When AlMnTlF6 (P312, trigonal) is calculated with r2SCAN+U, the calculated direct band gap is 4.55 eV and the bandgap calculated with spin–orbit coupling (SOC) is 4.19 eV.

We ran HSE06 on Cs3Sn2GeBr9 (P-3m1) and found that its calculated direct band gap is 0.75 eV, its bandgap calculated with spin–orbit coupling (SOC) is 0.44 eV and its calculated direct gap Eg,dir with spin-orbit coupling included is 0.44 eV.

We ran r2SCAN+rVV10 on SrAg2Cs2I6 (C2/m, monoclinic) and found that its NN Ag–I separation is 2.72 Å, its NN Sr–I separation is 3.23 Å and its NN Cs–I separation is 3.83 Å.

We ran GW (G0W0 from HSE06) on CuAg2SbS4 (I-42m, tetragonal) and found that its Z_VBM is 0.73 and its Z_CBM is 0.76.

When C13H10F2N2O3 (P-1, triclinic) is calculated with r2SCAN+rVV10, the average partial charge on carbon by Bader partitioning is 0.42 e, the average partial charge on hydrogen by Bader partitioning is 0.23 e, the average partial charge on oxygen by Bader partitioning is -1.24 e, the average partial charge on nitrogen by Bader partitioning is -1.35 e and the average partial charge on fluorine by Bader partitioning is -0.69 e.

When Al2Cu4CrTi (P4/mmm, tetragonal) is calculated with r2SCAN, the plasma frequency ωp is 3.29 eV, the vF,rms is 4.04 ×10⁵ m/s, the ρ·λ is 19.3 ×10⁻¹⁶ Ω m², the smallest principal plasma frequency is 2.97 eV, the largest intraband plasma frequency is 3.86 eV and the ρλ along the most favorable axis is 14.4 ×10⁻¹⁶ Ω m².

When Mo2TaTi2 (R-3m, rhombohedral) is calculated with r2SCAN, the principal EFG component Vzz at the Ti site is -0.31 ×10²¹ V/m², the η of the EFG at Ti is 0.00, the absolute value of the nuclear quadrupole coupling constant of titanium is 1.83 MHz, the position of the highest-frequency peak in the titanium NQR spectrum is 0.392 MHz, the principal EFG component Vzz at the Ta site is 5.23 ×10²¹ V/m² and the η of the EFG at Ta is 0.00.

When Ta6W5Ge (Immm) is calculated with r2SCAN, the density of states at the Fermi level with spin-orbit coupling is 0.55 per eV per atom.